single interstitial Zn atom in a-HfO2, q = 0, average of the lowest-energy sites of the cells | r2SCAN (remark: not checked against measurements; a learned potential made the glass; charge or spin leaves the guest in some cells; the glass settled further in some cells) | solution energy (against bulk Zn): 1.79 eV | solution energy (against a free Zn atom): 0.31 eV
hexagonal NbSi2 [P6222], Li replacing Si (LiSi) | RPBE on r2SCAN geometries (remark: not checked against measurements) | solution energy (against bulk Li and bulk Si): 1.11 eV
RhAl [Pm-3m], S trapped at a vacancy of Rh, S next to 8 Al and 5 Rh, including the vacancy's formation, S taken from H2S with release of H2, removed Rh referred to the pure element | r2SCAN+rVV10 on rescaled r2SCAN geometries (remark: not checked against measurements) | solution energy (without zero-point energy): 4.11 eV | solution energy (with zero-point energy from r2SCAN): 4.01 eV
single interstitial Ir atom in a-Y2O3, charge q = +1, EF − E_VBM = Eg/2, mean of the per-cell minimum-energy sites | r2SCAN (remark: not checked against measurements; a learned potential made the glass; the glass settled further in some cells) | solution energy (against bulk Ir): 1.63 eV | solution energy (against a free Ir atom): -5.48 eV